Computed values

rearranged form of bare monoclinic ZrO2(001), after replacing 11.2 O per nm² by S, reaction O(surface) + 1/2 S2(g) → S(surface) + 1/2 O2(g), cell area 1.07 nm²
functional: RPBE//r2SCAN+rVV10
remark: not checked against measurements; a rebuilt layer, which a real surface needn't reach
integral reaction energy at this coverage, averaged from zero coverage: 2.04 eV